Calculated properties

* the aqueous cleavage of the Si-N bond of Si(OH)3-N(SiH3)2 (a cluster model of silicon nitride) by water (helped by H2SO4), 3 further explicit waters, etchant at 1 mol/L, its parts already together, associative path: r2SCAN-D4/SMD//B3LYP-D4 (remark: this method missed its lab check; the change with temperature is unreliable; ωB97M-V's Si-N barriers are far below those from measured etch rates) log10(k_Eyring/s⁻¹) per bond at 80 °C with 1 mol/L pre-associated etchant 3.7, log10(k_Eyring/s⁻¹) per bond at 160 °C with 1 mol/L pre-associated etchant 3.5
* aqueous-phase reaction of F⁻ with Si(GeH3)(OH)2-H (SiGe cluster model) that breaks the Si-H bond, microsolvated by 3 extra waters, 1 mol/L etchant, associative route: DLPNO-CCSD(T)/CBS//B3LYP-D4 plus ωB97M-V/SMD solvation (remark: this method missed its lab check; the change with temperature is unreliable) per-bond log10 TST rate (rate in s⁻¹) for 1 M etchant at T = 80 °C -0.7